- P21/c ZrO₂ with 6.25% of the cations replaced by Zn, charge-balanced by O vacancies at 3.12% site concentration, 0 GPa, Zr₃₀Zn₂O₆₂ quasirandom supercell, single configuration: r2SCAN+rVV10 effective coordination number of Zn 5.2, mean bond length of Zn 2.075 Å, effective coordination number of Zr 6.6, mean bond length of Zr 2.135 Å, effective coordination number of O 3.4, mean bond length of O 2.133 Å
- wurtzite-structure Zn₀.₆₇Mg₀.₃₃O with 4.17% cation-site occupancy by yttrium and 2.08% charge-compensating metal-site vacancies, 0 GPa, Zn₂₉Mg₁₆Y₂O₄₈ quasirandom supercell, single configuration: r2SCAN+rVV10 effective coordination number of Zn 4.0, mean bond length of Zn 1.972 Å, effective coordination number of Mg 4.0, mean bond length of Mg 1.969 Å, effective coordination number of Y 4.3, mean bond length of Y 2.172 Å
- vacancy-compensated Zn-doped ZrO₂ in the antipolar Pbca structure, 9.38% Zn on cation sites, 4.69% V_O on O sites, 0 GPa, Zr₂₉Zn₃O₆₁ quasirandom supercell, single configuration: r2SCAN+rVV10 effective coordination number of Zn 4.9, mean bond length of Zn 2.072 Å, effective coordination number of Zr 6.6, mean bond length of Zr 2.140 Å, effective coordination number of O 3.4, mean bond length of O 2.135 Å
- rock salt ZnO with Cd on 50% of the cation sites, stress-free, one quasi-random Zn24Cd24O48 cell: r2SCAN+rVV10 (remark: an electronic state is unsure) effective coordination number of Zn 5.4, mean bond length of Zn 2.133 Å, effective coordination number of Cd 5.8, mean bond length of Cd 2.307 Å, effective coordination number of O 5.4, mean bond length of O 2.205 Å